Calculated properties

## LaHg2(0001) slab (P6/mmm)
r2SCAN meta-GGA results
specific surface energy: 0.83 J/m²

## PCl5 (phosphorus(V) chloride) (P4/nmm), (102) facet
r2SCAN+rVV10 results
remark: perhaps lowered by a distortion
specific surface energy: 0.20 J/m²

## MnCoB(012) slab (Pnma)
r2SCAN meta-GGA results
specific surface energy: 2.63 J/m²

## Co2ZrGe (Fm-3m), (110) surface
r2SCAN meta-GGA results
specific surface energy: 1.99 J/m²

## TiMo6Mn(01-12) slab (R-3m)
DFT (PBEsol) results
specific surface energy: 3.21 J/m²

## Mg2SiO4 (dimagnesium silicate) (P-3m1), (02-21) facet
r2SCAN meta-GGA results
remark: may be polar
specific surface energy: 1.63 J/m²

## BaHfSe3 (Pnma), (110) surface
r2SCAN+rVV10 results
specific surface energy: 0.65 J/m²

## KPb4B3N6(321) slab (Im-3m)
r2SCAN meta-GGA results
remark: perhaps lowered by a distortion
specific surface energy: 0.06 J/m²

## Sr3Ti4Si16N28(210) slab (P-43m)
r2SCAN meta-GGA results
specific surface energy: 1.79 J/m²

## CoF2 (cobalt difluoride) (Pbcn), (221) facet
r2SCAN+rVV10 results
specific surface energy: 0.82 J/m²

## LiSr2HgSnBi (P3m1), (01-13) surface
r2SCAN meta-GGA results
specific surface energy: 0.69 J/m²

## Sr4Ca4Ti3Ge5O24(100) slab (P1)
r2SCAN meta-GGA results
specific surface energy: 1.22 J/m²